Simulation summary

compound; system; functional; remark; d_min(C–Ru), adsorbate C to surface Ru [Å]; d_min(O–Ru), adsorbate O to surface Ru [Å]; internal C-H bond length of the adsorbate [Å]; internal C-O bond length of the adsorbate [Å]
HCO adsorbed on Ru(0001) already carrying 2.0 CH2CHCHCH2 adsorbates per square nanometre; 1.02 nm² surface supercell; rev-vdW-DF2; an adsorbed state may be short-lived; 2.01; 2.14; 1.11; 1.33